Calculated properties

Task: estimate the vdW-DF2 result for As5Fe4O13 (P-1) (remark: not the ground state).
Answer: calculated VBM–CBM gap 0.00 eV

Task: estimate the GLLB-SC result for ordered ZnSn0.5Ge0.5N2 (Pmn2_1).
Answer: calculated VBM–CBM gap 1.66 eV

Q: What does DFT-r2SCAN give for Cu3Pd5 (P4/mmm) (+2.25% shear, axes [100] and [001])?
A: The calculated VBM–CBM gap is 0.00 eV.

Task: estimate the mBEEF result for Cd8SeS3Te4 (Pm) (at 3 GPa).
Answer: calculated VBM–CBM gap 0.64 eV